| Crystal | System | Functional | Result |
|---|---|---|---|
| gaseous NbH3⁻ | quartet, anion of: niobium trihydride | ωB97X-D3(BJ) | centre-to-ligand Nb–H distance 1.872 Å; smallest angle subtended at niobium by two bonded hydrogen atoms 115 degrees; ∠(H–Nb–H)_max 116 degrees |
| gaseous NbHCl4 | - | PBE0-D3(BJ) | r(Nb-H) between the central atom and the ligand 1.706 Å; shortest Nb-Cl distance, centre to ligand 2.258 Å; longest Nb–Cl distance from central atom to ligand 2.289 Å; partial charge on the central Nb from IAO population analysis 1.17 e; QTAIM atomic charge q(Nb) at the central atom 2.28 e |
| the gas-phase ligand exchange NbBr5 + AlH(CH3)2 → NbHBr4 + Al(CH3)2Br | - | ωB97X-D3(BJ) | Nb-H bond length in the first product (bond formed by the reaction) 1.69 Å; Mayer bond order of the new Nb-H bond in the first product 0.94; Hirshfeld charge of Nb in the first product 0.59 e; length of the newly formed Al–Br bond in the second product 2.27 Å; Mayer bond order between the newly bonded Al and Br atoms in the second product 1.12; q(Al) (Hirshfeld, second product) 0.55 e |
| gas-phase ligand exchange between NbBr5 and AlH3 to form NbHBr4 and AlH2Br | - | ωB97X-D3(BJ) | Nb-H bond length in the first product (bond formed by the reaction) 1.69 Å; Mayer bond order of the new Nb-H bond in the first product 0.94; Hirshfeld charge of Nb in the first product 0.59 e; length of the newly formed Al–Br bond in the second product 2.25 Å; Mayer bond order between the newly bonded Al and Br atoms in the second product 1.18; q(Al) (Hirshfeld, second product) 0.49 e |
| gaseous NbH(NMe2)4 | - | PBE0-D3(BJ) | r(Nb-H) between the central atom and the ligand 1.747 Å; r(Nb-N) between the central atom and the ligand 1.996 Å; partial charge on the central Nb from IAO population analysis 1.33 e; QTAIM atomic charge q(Nb) at the central atom 2.38 e |
| gaseous NbH4⁻ | triplet, anion of: niobium tetrahydride | ωB97X-D3(BJ) | centre-to-ligand Nb–H distance 1.848 Å; smallest angle subtended at niobium by two bonded hydrogen atoms 109 degrees; ∠(H–Nb–H)_max 110 degrees |